Computed values

formula	case	theory	remark	desorption energy of the etch product [eV]
ScF3(100), fivefold site	reaction Sc(NH2)2* + F* → Sc vacancy + ScF(NH2)2(g) at a top Sc atom (originally bonded to 5 F), lateral cell area of 1.62 nm²	HSE06-D3(BJ)//r2SCAN+rVV10	not checked against measurements; includes a rearrangement of the surface; the vacancy's form may be peculiar to r2SCAN+rVV10	6.20